Simulation summary

crystal	space group	method	Γ-point frequency of the computational cell's topmost phonon branch [cm-1]
CuTaO<sub>3</sub>	No. 167	DFT-PBEsol	831.7